Cr2WMoBa4O12 (I4/mmm) by LDA (remark: not the ground state) => E_f -2.9 eV atom⁻¹
WSnO5 (I4mm), external pressure of 20 GPa by PBE+SOC => theoretical Eg^dir 0.512 eV
ZnMgB4C4 (P2/m) by PBE => theoretical Eg^dir 1.105 eV
SnNiLa2O6 (P21/c), (001)-layered antiferromagnetic order by PBE => magnetic moment 0.0 μ_B/atom